Calculated properties

Task: estimate the HSE06 ΔSCF on r2SCAN+rVV10 geometries result for an O atom (bonded to C, and to Ga of the surface) of intact adsorbed acetic acid on pristine GaN (10-10) facet (surface coverage 1.01 nm⁻²) (remark: not checked against measurements; at best metastable, as a reacted form is lower).
Answer: O 1s XPS chemical shift referenced to the O atom bonded to C in the free AcOH molecule -3.07 eV

Q: What does LAK on r2SCAN geometries give for rhombohedral InGaZnO4 (R3m) with Tl substituting for 25% of the In (3.1×10²¹ dopants per cm³) (non-SOC calculation, crystal with distinct Ga and Zn layers, ordered array of charge-neutral dopants, undoped lattice constants from r2SCAN) (remark: not checked against measurements)?
A: The mean energy of the Tl s level in the conduction band (above the valence band edge) is 3.94 eV, the bottom of the Tl s level in the conduction band (above the valence band edge) is 3.31 eV, the top of the Tl s level in the conduction band (above the valence band edge) is 4.58 eV, the filling of the Tl s level in the conduction band is 0.0 % and the share on Tl of the Tl s level in the conduction band is 36 %.

Q: What does r2SCAN + Landauer transport give for the interstitially F-doped (113) twin boundary of C54-TiSi2 (1.4 solute atoms per square nanometre, a-axis shortest, c-axis longest) (remark: this method missed its lab check on pure metals' clean boundaries; may not be converged)?
A: The excess specific resistance relative to the clean boundary is 0.13 fΩ m², the area-normalized resistance is 1.80 fΩ m², the 1 − T̄ (T̄ = mean electron transmission probability) is 52.0 % and the ballistic Landauer conductance per unit area is 0.2883 ×10¹⁵ S/m².

Task: estimate the rev-vdW-DF2 result for the reaction O2* → 2 O* on Ru(0001) precovered with 2.9 C2H5 per nm² (1.02 nm² cell) (remark: this method missed its lab check on clean surfaces' barriers; the layer rearranges into a higher form than its reference, and a lower one may exist; the search may have missed a lower arrangement of the layer; no saddle, as the path falls straight to the products).
Answer: highest energy on the proposed pathway, referenced to products adsorbed on separate slabs 4.03 eV

Task: estimate the RPBE ΔSCF on r2SCAN+rVV10 geometries result for a surface Co atom (bonded to 9 Co, and to Mo of the adsorbate; level with the adsorbate-free surface's top heavy atom) beside reacted MoO2Cl2 (split into ClMoO2 (on Co) and Cl (on Co)) on bare Co(0001) (coverage 1.19 per nm²) (remark: its lab check passed, but had no case like this; other products may be lower; about the mean of a spin-split line).
Answer: Co 2p3/2 core-level shift with respect to the substrate line 0.11 eV

Q: What does CCSD(T)//PBE0-D3(BJ) give for the gas-phase reaction CH3N(CH3)CH2CH2NCH2 → CH3N(CH2)CH3 + CH2NCH2 (remark: not checked against measurements)?
A: The enthalpy change for the reaction at 298 K is 287.0 kJ/mol.

Task: estimate the RPBE result for F on N's site in θ-TaN (space group P-6m2) (remark: not checked against measurements).
Answer: Ω_rel 4.1 Å3, slope of the defect formation energy versus biaxial strain in the (001) plane (tensile positive) -60 meV/% and ∂E_form/∂ε for [100] uniaxial loading with free lateral relaxation, tensile strain positive -21 meV/%

Task: estimate the transition-state theory on ωB97M-V//r2SCAN+rVV10 result for bis(tert-butylimido)bis(dimethylamido)molybdenum adsorbed on methylated a-SiO2 slab modeling SiOCH, bearing 2.8 Si-CH3 groups and 1.4 OH groups per nm² (A = 1.45 nm², P = 10 Pa) (remark: not checked against measurements; one patch of a glass that a learned potential made; the slab may have a lower form).
Answer: log10 of the equilibrium fractional coverage by the intact molecule at 250 °C, ignoring reactions -6.3

Q: What does DFT (r2SCAN) give for a Zn atom (bonded to 4 O; 3.13 Å from the defect) at an O vacancy holding one H (charge +1; as H on metal; the missing O was bonded to 1 In, 1 Ga and 2 Zn; nearest metals Zn at 1.7 Å, Zn at 1.9 Å, Ga at 2.2 Å, In at 2.5 Å and Zn at 3.1 Å) in low-density amorphous InGaZnO4 (4.75 g/cm³) (remark: such values missed their lab check; a learned potential made the glass)?
A: The ⁶⁷Zn quadrupolar coupling constant C_Q is 31.9 MHz and the quadrupolar asymmetry parameter ηQ is 0.56.

Task: estimate the PBEsol on HSE06 geometries result for an O vacancy with added 2 H (charge +2; 0.9 Å into the monoclinic HfO2 from the interface; nearest its centre are H at 1.0 Å, O at 1.8 Å and Hf at 1.9 Å) in a stack of monoclinic HfO2(001) on amorphous SiO2 (remark: atoms' shifts narrowly missed their lab check; one small model of the interface).
Answer: defect-induced O 1s BE shift in the initial-state approximation (one atom, 1.8 Å from the defect center) 2.05 eV, defect-induced Hf 4f BE shift in the initial-state approximation (one atom, 1.9 Å from the defect center) 1.11 eV, defect-induced O 1s BE shift in the initial-state approximation (one atom, 2.5 Å from the defect center) 0.77 eV, defect-induced Hf 4f BE shift in the initial-state approximation (one atom, 2.5 Å from the defect center) 0.74 eV, defect-induced ΔEB(O 1s) (initial state, one atom 3.0 Å from the defect center, 3rd highest of 3 distinct values there) 0.54 eV and initial-state O 1s core-electron binding energy shift (ΔCEBE) induced by the defect on one atom lying 3.0 Å from its centre, the 2nd of 3 classes at that radius from highest to lowest value 0.66 eV

Q: What does ωB97X-D3(BJ) give for gaseous InEt2⁻ (singlet, anion of: diethylindium)?
A: The In–C interatomic distance (central atom to ligand) is 2.285 angstrom and the C–In–C interatomic angle is 93 degrees.

Q: What does PBE0-D3(BJ)//ωB97X-D3(BJ) give for gaseous SiFCl3 (name: trichlorofluorosilane)?
A: The vertical IP is 11.71 eV and the adiabatic ionisation potential (AIP) is 11.45 eV.

Task: estimate the r2SCAN ΔSCF on HSE06 geometries result for an O atom (bonded to 2 Si at 1.62 Å with an angle of 126°; 2.5 Å from the defect's centre; 2.5 Å into the amorphous SiO2 from the Si/SiO2 interface at the channel's upper face) at an O vacancy (charge 0; 2.5 Å into the amorphous SiO2 from the Si/SiO2 interface at the channel's upper face) in a stack of HfO2/SiO2/Si(110) (remark: atoms' shifts narrowly missed their lab check; one small model of the interface).
Answer: O 1s binding energy shift with respect to the average peak position within the amorphous SiO2 on top of the channel without the defect -0.23 eV

Task: estimate the transition-state theory on HSE06-D3(BJ)//r2SCAN+rVV10 result for Mo(CO)6 adsorbed on Cu2O(100) with 5.6 bridging OH per nm² (a model of copper's native oxide) (1.43 nm² cell) (remark: not checked against measurements).
Answer: Arrhenius Ea for molecular desorption at 250 °C 0.56 eV, log10 of the molecular desorption rate constant in s⁻¹ at 150 °C 10.1, log10 of the molecular desorption rate constant in s⁻¹ at 250 °C 11.4, log10 of the molecular desorption rate constant in s⁻¹ at 350 °C 12.2 and log10 of the molecular desorption rate constant in s⁻¹ at 450 °C 12.8

Task: estimate the r2SCAN+rVV10 result for P42/nmc-phase ZrO2 with 12.5% Y and 6.25% Si cation substitution, compensated by vacancies on 3.12% of the O sites (relaxed lattice parameters and positions (zero stress), one Zr26Y4Si2O62 SQS, no configurational averaging).
Answer: volume per cation 33.81 Å3

Q: What does RPBE give for a single Mo adatom at a B step (with a triangular microfacet) of Ir(111) (remark: the same calculation in r2SCAN+rVV10 missed its lab check on barriers)?
A: The Ed on the upper terrace (hop mechanism) is 0.558 eV, the activation energy for adatom hopping along the foot of the step is 0.743 eV, the activation energy for hopping down over the step edge, starting at the upper edge is 0.525 eV, the EES (hopping), descent saddle relative to terrace saddle is 0.128 eV, the step-descent barrier by exchange, from the upper step edge is 0.348 eV and the ESB for descent by exchange (descent transition state relative to terrace transition state) is -0.050 eV.

Task: estimate the CCSD(T)//ωB97X-D3(BJ) result for the gas-phase dissociation GeH2(SMe2) → GeH2 + Me2S (remark: not checked against measurements).
Answer: bond strength (BDE, 0 K) 0.95 eV

Q: What does PBEsol on HSE06 geometries give for the complex formed by a germanium dopant on a silicon site and a carbon-site vacancy (GeSi–VC) in 4H-SiC (4H polytype, charge -1, spin 1/2, on the hexagonal site of C and the hexagonal site of Si, about C1 symmetry, nucleus: Si with 3 C at 1.88 to 1.91 Å, with the most spin) (remark: the isotropic part lacks core polarization)?
A: The Fermi-contact hyperfine coupling a for silicon-29 is -380 MHz and the A_dip(²⁹Si) (A∥ = A_iso + 2A_dip) is -40.0 MHz.

Task: estimate the DFT-LDA result for polar o-Hf0.5Zr0.5O2 with 3.12% of the cations replaced by Ba and 1.56% of the O sites left vacant as compensation (single-domain (001) epitaxial film at -2% in-plane biaxial strain, single Zr16Hf15BaO63 SQS, 1 ∥ long axis, 3 ∥ polarization defined relative to the fluorite phase) (remark: not checked against measurements).
Answer: e31 -0.64 C/m², e32 -1.80 C/m², e15 0.00 C/m² and e24 0.79 C/m²

Q: What does scalar-relativistic r2SCAN give for an isolated pair of neutral He and Os atoms (lowest electronic state found, spin-unrestricted) (remark: spin-contaminated, so the true ground state's may differ)?
A: The net number of unpaired electrons at 1.6 Å is 2.

Q: What does ωB97X-D3(BJ) give for gaseous Ga(SiMe3)Cl2⁻ (doublet, anion of: dichloro(trimethylsilyl)gallium)?
A: The Ga–Si interatomic distance is 2.420 angstrom, the Ga–Cl interatomic distance (central atom to ligand) is 2.291 angstrom, the Cl–Ga–Cl interatomic angle is 105 degrees, the smallest angle subtended at gallium by its chlorine and silicon neighbours is 104 degrees and the largest chlorine–gallium–silicon bond angle is 105 degrees.

Task: estimate the HSE06 on r2SCAN geometries result for an In atom (neighbours O at 2.03, 2.06, 2.08 and 2.14 Å; nearest metal Ga at 3.00 Å; 2.37 Å from the defect) at an O vacancy (charge +1; the missing O was bonded to 1 In and 2 Ga; nearest metals Ga at 1.5 Å, Ga at 1.9 Å, In at 2.4 Å, Ga at 3.5 Å and Ga at 3.5 Å) in a-In-Ga-O (cation ratio In:Ga = 1:2) (remark: a learned potential made the glass; this form is never the stable one in HSE06).
Answer: s-like net spin within the atom's PAW radius 0.005 electrons, spin-up minus spin-down p occupancy of the atom's PAW sphere 0.006 electrons and nd↑ − nd↓ in the atom's PAW sphere 0.004 electrons

Q: What does PBEsol at r2SCAN's lattice give for the complex formed by a nitrogen dopant on an oxygen site and a hydrogen interstitial (N_O–H_i) in monoclinic HfO2 (charge +2, at a 3-fold site of O, C1 symmetry, local vibrational mode: the highest of 3, mainly a stretch of N-H)?
A: The harmonic wavenumber is 3243 cm⁻¹.

Q: What does ωB97M-V//ωB97X-D3(BJ) give for the gas-phase dissociation SnF4(AsH3)⁺ (in loosely held pieces) → SnF4 + AsH3⁺ (remark: not checked against measurements)?
A: The energy of dissociation at 0 K is 0.39 eV.

Q: What does harmonic transition-state theory on optB88-vdW//rev-vdW-DF2 give for the reaction MoO(acac)2(OH)* + H* → MoO(acac)2* + H2O* on Mo(321) (acac: acetylacetonate) (remark: the same calculation in rev-vdW-DF2 missed its lab check on barriers; a lower path, on which other bonds change too, may exist; only an estimate, as no saddle converged)?
A: The log10(kf/s⁻¹) at 200 °C, per site at unit coverages is -15.3, the log10(kf/s⁻¹) at 300 °C, per site at unit coverages is -10.1, the log10(kf/s⁻¹) at 400 °C, per site at unit coverages is -6.5 and the 300 °C reverse rate constant per site at unit coverages, log10(k/s⁻¹) is -1.0.

Task: estimate the B2GP-PLYP-D3(BJ)//ωB97X-D3(BJ) result for the dissociation of gaseous Re(OH)3 into Re(OH)2 and OH (remark: not checked against measurements; includes a large, rough spin-orbit shift; a ground state's spin is unsure).
Answer: bond strength (BDE, 0 K) 4.13 eV

Task: estimate the hybrid DFT (HSE06) result for Ga on Hf's site in HfZrO4 (space group Pc) (polar orthorhombic phase, Hf and Zr in alternate (001) planes, charge -2, spin 1/2, about C1 symmetry, nucleus: O with 1 Ga at 1.96 Å, 1 Hf at 2.07 Å and 1 Zr at 2.09 Å, 1.96 Å from the atom with the most spin) (remark: this charge is never the stable one).
Answer: isotropic ¹⁷O HFCC -93.0 MHz, anisotropic part b of the ¹⁷O hyperfine interaction (A∥ = a_iso + 2b) -9.38 MHz, site spin magnetisation (Voronoi-cell integration) 0.066 electrons, spin-up minus spin-down s occupation in the atom's PAW sphere 0.010 electrons and site-projected net spin of p character (PAW sphere) 0.045 electrons

Q: What does r2SCAN+rVV10 give for a surface N atom (bonded to N and 3 Si; 2.5 Å below the adsorbate-free surface's top heavy atom) beside reacted XeF2 (split into Xe (with no bond to the surface) and 2 × F (on Si)) on amorphous Si3N4 with NH2 and NH surface densities of 4.3 and 4.3 nm⁻², respectively (surface coverage 0.86 nm⁻²) (remark: one small patch, and a learned potential made the glass; the surface is metastable, as it has a lower form; other products may be lower)?
A: The bonded N–N distance is 1.47 angstrom, the shortest N-Si bond distance is 1.84 angstrom and the largest bonded N–Si distance is 1.95 angstrom.

Q: What does HSE06+rVV10 on r2SCAN+rVV10 geometries give for a lone Ni atom on free-standing graphene with a V3 trivacancy (remark: the same calculation in r2SCAN+rVV10 missed its lab check)?
A: The binding energy at the most stable site, relative to the free atom (positive = bound) is 6.13 eV and the relative energy of the deepest site (zero: adatom on pristine sheet) is -5.56 eV.

Q: What does rev-vdW-DF2 give for splitting of CH3CO* into co-products CH3* and CO* on the (110) face of tungsten (remark: not checked against measurements)?
A: The energy change of the surface reaction, each species adsorbed on its own is 0.08 eV.

Q: What does r2SCAN ΔSCF on r2SCAN+rVV10 geometries give for an F atom (in C4F3; bonded to C; F-C 1.31 Å; one of 2 alike) of reacted hexafluorobutadiene (split into 3 × F (on Al and Ru) and C4F3 (on Al and Ru)) on pristine RuAl (110) facet (surface coverage 1.00 nm⁻²) (remark: not checked against measurements; other products may be lower)?
A: The F 1s XPS chemical shift from F in the 1.31 Å F–C bond of gas-phase C4F6 (work function of the adsorbate-free surface added) is -2.57 eV, the initial-state part of the F 1s shift (relative to F bonded to C in gaseous C4F6, 1.31 Å from its heavy neighbour, after adding the adsorbate-free surface's work function) is -0.26 eV and the final-state (screening) part of the F 1s shift (relative to F bonded to C in gaseous C4F6, 1.31 Å from its heavy neighbour, after adding the adsorbate-free surface's work function) is -2.31 eV.

Q: What does DFT (r2SCAN) give for an In atom (bonded to 5 O at 2.04 to 2.46 Å) in a-In-Zn-O (cation ratio In:Zn = 1:3) (quenched structure 2, no defects) (remark: such values missed their lab check, which had only other elements; a learned potential made the glass)?
A: The ¹¹⁵In quadrupolar coupling constant C_Q is -214 MHz and the quadrupolar asymmetry parameter ηQ is 0.78.